[optB88-vdW] SrSnO3 (Imma), Y substituting for Sr, 1 in 6 (remark: doubtful: it includes the strain energy of another functional's geometry): substitution energy = -1.06 eV